First-principles data

[r²SCAN] GeAs (I4mm): ε1 at 633 nm = 4.3, ε2 at 633 nm = 23
[r2SCAN with spin–orbit coupling] C7H7NO (P21/c): r2SCAN+SOC band gap = 3.04 eV